magnesium cadmium mercury sulfide (MgCd2HgS4) (space group I-42m), Ag(Mg) center, substituted fraction x = 1/4; HSE (remark: doubtful: differences from other cells or methods may come from unequal k-meshes, smearings or other settings); calculated largest gap near EF 1.410 eV; total spin moment ms of the cell 1 Bohr magnetons; largest local magnetic moment (spin contribution) 0.159 Bohr magnetons
gadolinium copper tin sulfide (Gd3CuSnS7) (space group P63); HSE; calculated largest gap near EF 2.770 eV; calculated occupied-unoccupied gap 2.770 eV; largest local magnetic moment (spin contribution) 6.868 Bohr magnetons
Ga8PAs7 (space group Pmm2); DD-RSH-CAM; calculated largest gap near EF 1.455 eV; calculated occupied-unoccupied gap 1.455 eV
RbSbTe2 (space group R3m), F(i) (q = 0) center, supercell of 28 atoms; HSE; calculated largest gap near EF 1.046 eV; calculated occupied-unoccupied gap 0.000 eV
In2Ga2P3As (space group R3m), H(i) (q = 0) center, supercell of 48 atoms; HSE (remark: doubtful); calculated largest gap near EF 0.448 eV; total spin moment ms of the cell 0.500 Bohr magnetons; largest local magnetic moment (spin contribution) 0.050 Bohr magnetons
barium gallate (space group Ama2); r²SCAN; calculated largest gap near EF 3.719 eV; calculated occupied-unoccupied gap 3.719 eV
tetragonal lead titanium oxide (space group P4mm), Sr(Pb) center, substituted fraction x = 1/8; r²SCAN; calculated largest gap near EF 2.065 eV; calculated occupied-unoccupied gap 2.065 eV
K3Ir2O6 (space group R-3), neutral Ir vacancy (site 1 of 3), 44-atom cell; HSE; calculated largest gap near EF 1.218 eV; calculated occupied-unoccupied gap 1.218 eV; total spin moment ms of the cell 3 Bohr magnetons